Calculated properties

With rMS-RPBEl, we obtain for LiLa2CuO2Se2 (space group P-4m2) an electron effective mass of 0.41 m_e. With DFT (r2SCAN), we obtain for monoclinic Mg<sub>4</sub>NbPN<sub>6</sub> (space group Cm) a mass per unit volume of 3.505 g cm⁻³, a mean nearest-neighbour distance of 1.852 Å, a lattice parameter a of 5.758 Å, a unit-cell edge length b of 9.843 Å, a c of 5.102 Å and a conventional unit cell angle β of 90.61 °. Calculations on Ti2AgCu (space group P4mm) with EAM (force field) (remark: doubtful: it relaxed to a cell whose proportions differ from the given one's by over 8%) yield an average volume per atom of 16 A^3/atom. With DFT (r2SCAN), we obtain for monoclinic TiSe<sub>2</sub> (space group P2<sub>1</sub>/c) a lowest ω<sub>opt</sub>(Γ) (< 0 if imaginary) of 45.40 1/cm. With DFT (PBEsol), we obtain for NiAuCu2 (space group R3m) a density of states N(E) averaged over approximately E<sub>F</sub> ± 0.2 eV of 0.582 states/eV per atom, an average Fermi velocity of 5.032 10⁵ m/s, a spin polarisation near the Fermi level of -18.42 % and a maximum local spin moment of 0.203 μB. With DFT (r2SCAN), we obtain for CSi7 (space group Cm) a mass per unit volume of 2.498 g cm⁻³, a mean nearest-neighbour distance of 2.135 Å, a lattice parameter a of 12.15 Å, a unit-cell edge length b of 3.644 Å, a c of 6.363 Å and a conventional unit cell angle β of 100.1 °. With DFT (r2SCAN), we obtain for Sr3ZnGe3Si2 (space group P-62m) an average volume per atom of 24 A^3/atom. With mBEEF, we obtain for trigonal Rh<sub>2</sub>In<sub>2</sub>Sn (space group P-3m1) ((0001) in-plane biaxial strain of -3%) (remark: doubtful) a strain energy E<sub>s</sub> of 28.04 meV per atom.